DFT results

r2SCAN+rVV10 gives Gd2SiI2 (space group P-3m1) an energy above the ground-state hull of 0.0 meV per atom, an E_coh of 4.56 eV atom⁻¹, a density of 5.97 g/cc and a ΔEf with SOC of -1.286 eV atom⁻¹.